{"formula": "MgMn7", "sg": "#229", "case": "transition: Curie", "xc": "r²SCAN disordered spins", "mean-field Curie temperature from disordered spins [K]": 982}